Simulation summary

AgCu2GaS4 in I-42m was studied in r²SCAN, where its density of states within about 0.2 eV of the Fermi level equals 0.696 states/eV per atom. ScHfZr3 in Cm (under biaxial strain of +0.8% in the (001) plane) was studied in vdW-DF2, where its density of states within about 0.2 eV of the Fermi level equals 1.619 states/eV per atom, its energy relative to the unstrained cell equals 1.131 meV/atom and its mean in-plane stress, positive in tension equals 0.954 GPa. Heusler Co2MnGa was studied in HSE12, where its density of states within about 0.2 eV of the Fermi level equals 0.201 states/eV per atom, its spin polarisation near the Fermi level equals 12.17 % and its largest spin moment on one atom equals 4.137 μB. In experiments on it, the ordered moment is 3 μB (L21, for Mn). ZrNiCuAl in F-43m (under biaxial strain of +1.5% in the (001) plane, other dimensions fixed) was studied in DFT-LDA, where its density of states within about 0.2 eV of the Fermi level equals 0.469 states/eV per atom and its mean Fermi velocity equals 3.735 10⁵ m/s. Within r2SCAN+SOC, W3Ge5As in C2 (constrained to the Ta3Ge5As lattice) is found to have a density of states within about 0.2 eV of the Fermi level of 0.404 states/eV per atom. Within DFT-LDA, Fe2Al in I4/mcm is found to have a density of states within about 0.2 eV of the Fermi level of 0.885 states/eV per atom, a spin polarisation near the Fermi level of -40.68 % and a largest spin moment on one atom of 2.105 μB. Within HSEsol+SOC, PtAl7 in P2/m is found to have a density of states within about 0.2 eV of the Fermi level of 0.256 states/eV per atom. Pd5Sn in C2/m was studied in HSE, where its density of states within about 0.2 eV of the Fermi level equals 0.368 states/eV per atom. Within DFT-LDA, Cu3Zn in P63/mmc is found to have a density of states within about 0.2 eV of the Fermi level of 0.258 states/eV per atom. Au3SbSe4 in P-43m was studied in DFT-LDA, where its density of states within about 0.2 eV of the Fermi level equals 0.610 states/eV per atom. Within HSE, MgScRh4 in F-43m is found to have a density of states within about 0.2 eV of the Fermi level of 0.592 states/eV per atom. BaCuAs2 in Cmcm (under biaxial strain of -1% in the (001) plane) was studied in r²SCAN, where its density of states within about 0.2 eV of the Fermi level equals 0.319 states/eV per atom, its energy relative to the unstrained cell equals 1.750 meV/atom and its mean in-plane stress, positive in tension equals -1.194 GPa. LuIr in P6_3/mmc (uniaxially strained by +2.4% along [0001], zero transverse strain) was studied in DFT-LDA, where its density of states within about 0.2 eV of the Fermi level equals 0.959 states/eV per atom and its mean Fermi velocity equals 3.318 10⁵ m/s. Within HSE, HfIrCu4 in F-43m is found to have a density of states within about 0.2 eV of the Fermi level of 0.620 states/eV per atom. Within r²SCAN, YAu2Sn in I4/mmm is found to have a density of states within about 0.2 eV of the Fermi level of 0.309 states/eV per atom, a mean Fermi velocity of 10.88 10⁵ m/s, a Drude plasma energy (mean over directions) of 6.778 eV, a Drude plasma energy (in the basal plane) of 6.788 eV, a Drude plasma energy (along c) of 6.758 eV and a resistivity times mean free path, ρλ (mean over directions) of 11.88 10⁻¹⁶ Ω m². GaAl4Sb2N3 in C2 was studied in rSCAN, where its density of states within about 0.2 eV of the Fermi level equals 0.210 states/eV per atom.